r2SCAN+rVV10 run on Bi2Y3Sb (space group P-3m1, trigonal) finished: magnitude of C_Q(Sb) = 6.73 MHz, highest-frequency Sb NQR line = 2.02 MHz